Calculated properties

amorphous In-Ga oxide (In:Ga = 1:2), O atom (bonded to 1 In and 2 Ga; 3.10 Å from the defect) at an O vacancy (charge +2; the missing O was bonded to 3 Ga; nearest metals Ga at 1.8 Å, Ga at 2.1 Å, Ga at 2.8 Å, In at 3.1 Å and Ga at 3.5 Å)
functional: DFT-r2SCAN
remark: such values missed their lab check; a learned potential made the glass
¹⁷O quadrupole coupling C_Q (eQV_zz/h): 5.82 MHz
ηQ: 0.25

amorphous Ga-Zn oxide (Ga:Zn = 1:2), O atom (neighbours Zn at 1.93 Å (which has 3 O), Zn at 1.95 Å (4 O), Zn at 1.98 Å (5 O), Zn at 2.01 Å (4 O); 2.67 Å from the defect) at an O vacancy holding one H (charge -1; as H on metal; the missing O was bonded to 1 Ga and 3 Zn; nearest metals Zn at 1.8 Å, Zn at 1.9 Å, Ga at 2.3 Å, Zn at 2.4 Å and Zn at 3.3 Å)
functional: LAK on r²SCAN geometries
remark: such values missed their lab check; a learned potential made the glass; metals trap two of the electrons, and in HSE06 such forms are almost never as stable as charge +1; includes a lasting rearrangement of the glass
¹⁷O quadrupole coupling C_Q (eQV_zz/h): -1.32 MHz
ηQ: 0.21

a-InZnO (In:Zn = 1:5), O atom (bonded to 4 Zn at 1.92 to 2.17 Å), no defects, quench #4
functional: HSE06 on r²SCAN geometries
remark: such values missed their lab check; a learned potential made the glass
¹⁷O quadrupole coupling C_Q (eQV_zz/h): 1.01 MHz

amorphous oxide with a metal composition of In:Ga:Zn = 2:1:2, O atom (bonded to 3 In and 1 Zn at 1.98 to 2.24 Å), no defects, quench #6
functional: DFT-r2SCAN
remark: such values missed their lab check; a learned potential made the glass
¹⁷O quadrupole coupling C_Q (eQV_zz/h): 1.39 MHz
ηQ: 0.80

amorphous oxide with a metal composition of In:Ga:Zn = 1:2:1, O atom (bonded to 2 In and 2 Zn; 3.45 Å from the defect) at interstitial H (charge -1; as H on metal; nearest metals In at 1.7 Å, Ga at 2.5 Å, Ga at 3.1 Å, Ga at 3.1 Å and In at 3.2 Å)
functional: DFT-r2SCAN
remark: such values missed their lab check; a learned potential made the glass; usually not the lowest form at this charge; the sign means little, as η is near 1
¹⁷O quadrupole coupling C_Q (eQV_zz/h): 1.97 MHz
ηQ: 0.96

a-Ga2O3, O atom (bonded to 3 Ga at 1.82 to 1.93 Å) (the lower in coupling of 2 such), no defects, quench #7
functional: HSE06 on r²SCAN geometries
remark: such values missed their lab check; a learned potential made the glass
¹⁷O quadrupole coupling C_Q (eQV_zz/h): 3.68 MHz

amorphous In-Ga oxide (In:Ga = 2:1), O atom (bonded to 3 Ga; 2.67 Å from the defect) at an O vacancy holding two H (charge 0; as two H on metals; the missing O was bonded to 2 In and 2 Ga; nearest metals Ga at 2.0 Å, Ga at 2.0 Å, In at 2.6 Å, In at 2.6 Å and Ga at 3.5 Å)
functional: HSE06 on r²SCAN geometries
remark: such values missed their lab check; a learned potential made the glass
¹⁷O quadrupole coupling C_Q (eQV_zz/h): 5.44 MHz

amorphous oxide with a metal composition of In:Ga:Zn = 2:1:3, O atom (bonded to 2 In, 1 Ga and 1 Zn; 3.99 Å from the defect) at an O vacancy holding one H (charge +1; as H on metal; the missing O was bonded to 3 In; nearest metals In at 2.1 Å, In at 2.2 Å, In at 2.6 Å, Ga at 2.7 Å and Ga at 3.2 Å)
functional: DFT-r2SCAN
remark: such values missed their lab check; a learned potential made the glass; the sign means little, as η is near 1
¹⁷O quadrupole coupling C_Q (eQV_zz/h): 1.69 MHz
ηQ: 0.94

amorphous oxide with a metal composition of In:Ga:Zn = 3:2:1, O atom (bonded to 1 In and 2 Ga; 3.18 Å from the defect) at an O vacancy (charge 0; the missing O was bonded to 4 In; nearest metals In at 1.7 Å, In at 2.1 Å, In at 2.1 Å, In at 2.3 Å and Ga at 3.3 Å)
functional: LAK on r²SCAN geometries
remark: such values missed their lab check; a learned potential made the glass
¹⁷O quadrupole coupling C_Q (eQV_zz/h): 4.10 MHz

amorphous oxide with a metal composition of In:Ga:Zn = 1:3:6, O atom (bonded to 3 Ga; 3.90 Å from the defect) at interstitial H (charge +1; as a hydroxyl; nearest metals Zn at 2.3 Å, Zn at 2.4 Å, Zn at 2.5 Å, Ga at 2.8 Å and Zn at 2.8 Å)
functional: DFT-r2SCAN
remark: such values missed their lab check; a learned potential made the glass
¹⁷O quadrupole coupling C_Q (eQV_zz/h): 4.41 MHz
ηQ: 0.53

a-GaZnO (Ga:Zn = 2:1), O atom (bonded to 2 Ga and 1 Zn; 2.65 Å from the defect) at an O vacancy holding one H (charge -1; as H on metal; the missing O was bonded to 3 Ga; nearest metals Ga at 1.5 Å, Ga at 1.7 Å, Ga at 2.1 Å, Zn at 3.6 Å and Ga at 3.6 Å)
functional: HSE06 on r²SCAN geometries
remark: such values missed their lab check; a learned potential made the glass; metals trap two of the electrons
¹⁷O quadrupole coupling C_Q (eQV_zz/h): 5.62 MHz

a-InZnO (In:Zn = 2:1), O atom (bonded to 3 In and 1 Zn; to 2 In and 1 Zn without the defect; 3.54 Å from the defect) at interstitial H (charge +1; as a hydroxyl; nearest metals Zn at 2.3 Å, Zn at 2.4 Å, In at 2.7 Å, Zn at 2.9 Å and In at 2.9 Å)
functional: HSE06 on r²SCAN geometries
remark: such values missed their lab check; a learned potential made the glass
¹⁷O quadrupole coupling C_Q (eQV_zz/h): -1.32 MHz

amorphous In-Ga-Zn oxide (In:Ga:Zn = 2:3:1), O atom (bonded to 2 Ga and 1 Zn; 3.65 Å from the defect) at an O vacancy holding two H (charge 0; as two H on metals; the missing O was bonded to 2 In and 1 Ga; nearest metals Ga at 1.8 Å, In at 2.1 Å, In at 2.5 Å, Ga at 3.0 Å and Zn at 3.0 Å)
functional: DFT-r2SCAN
remark: such values missed their lab check; a learned potential made the glass
¹⁷O quadrupole coupling C_Q (eQV_zz/h): 3.78 MHz
ηQ: 0.80

amorphous oxide with a metal composition of In:Ga:Zn = 1:1:2, O atom (bonded to 1 In, 2 Ga and 1 Zn; 3.74 Å from the defect) at an O vacancy holding one H (charge -1; as H on metal; the missing O was bonded to 1 In, 1 Ga and 2 Zn; nearest metals In at 1.6 Å, Ga at 1.6 Å, Zn at 2.5 Å, Ga at 2.9 Å and Zn at 2.9 Å)
functional: DFT-r2SCAN
remark: such values missed their lab check; a learned potential made the glass; metals trap two of the electrons, and in HSE06 such forms are almost never as stable as charge +1
¹⁷O quadrupole coupling C_Q (eQV_zz/h): 2.37 MHz
ηQ: 0.47

amorphous Ga-Zn oxide (Ga:Zn = 1:1), O atom (bonded to 2 Ga and 2 Zn; 2.99 Å from the defect) at interstitial H (charge +1; as a hydroxyl; nearest metals Zn at 2.2 Å, Zn at 2.5 Å, Ga at 2.7 Å, Zn at 2.7 Å and Ga at 2.8 Å)
functional: LAK on r²SCAN geometries
remark: such values missed their lab check; a learned potential made the glass; includes a lasting rearrangement of the glass; the sign means little, as η is near 1
¹⁷O quadrupole coupling C_Q (eQV_zz/h): -2.77 MHz

amorphous In-Ga-Zn oxide (In:Ga:Zn = 4:1:1), O atom (neighbours Ga at 1.91 Å (which has 3 O), In at 2.20 Å (6 O), In at 2.22 Å (5 O), In at 2.31 Å (6 O); 2.61 Å from the defect) at an O vacancy with one H 3.5 Å away (charge -1; as H on metal; the missing O was bonded to 2 In and 1 Ga; the metals nearest to the vacant site are In at 1.7 Å, In at 1.8 Å, In at 2.1 Å, In at 3.0 Å and In at 3.6 Å)
functional: DFT-r2SCAN
remark: such values missed their lab check; a learned potential made the glass; it may ionize in a larger cell; metals trap two of the electrons, and in HSE06 such forms are almost never as stable as charge +1
¹⁷O quadrupole coupling C_Q (eQV_zz/h): -0.97 MHz
ηQ: 0.64